First-principles data

Q: What does r2SCAN meta-GGA give for a Ni interstitial in alpha-aluminium oxide [R-3c] (charge state 0) (remark: such values missed their lab check, which had only other elements)?
A: The initial-state Al 2p binding-energy shift from the perfect crystal (one atom 2.2 Å from the defect's centre, the lower in value of 2 sorts there) is -0.21 eV, the initial-state Al 2p binding-energy shift from the perfect crystal (one atom 2.2 Å from the defect's centre, the higher in value of 2 sorts there) is -0.13 eV, the initial-state Al 2p binding-energy shift from the perfect crystal (one atom 2.3 Å from the defect's centre) is 0.03 eV, the initial-state Al 2p binding-energy shift from the perfect crystal (one atom 2.5 Å from the defect's centre, the lower in value of 2 sorts there) is 0.08 eV, the initial-state Al 2p binding-energy shift from the perfect crystal (one atom 2.5 Å from the defect's centre, the higher in value of 2 sorts there) is 0.16 eV and the initial-state Al 2p binding-energy shift from the perfect crystal (one atom 3.1 Å from the defect's centre) is 0.01 eV.

Q: What does r2SCAN meta-GGA give for a substitutional B impurity at the Al site paired with a vacant N site in wurtzite aluminum nitride (charge state +1) (remark: such values missed their lab check, which had only other elements)?
A: The initial-state Al 2p binding-energy shift from the perfect crystal (mean over 3 atoms 2.6 Å from the defect's centre) is 0.79 eV, the initial-state Al 2p binding-energy shift from the perfect crystal (one atom 2.8 Å from the defect's centre) is 0.78 eV, the initial-state Al 2p binding-energy shift from the perfect crystal (one atom 3.1 Å from the defect's centre) is 0.72 eV, the initial-state Al 2p binding-energy shift from the perfect crystal (mean over 2 atoms 3.5 Å from the defect's centre) is 0.56 eV and the initial-state Al 2p binding-energy shift from the perfect crystal (mean over 2 atoms 3.7 Å from the defect's centre) is 0.62 eV.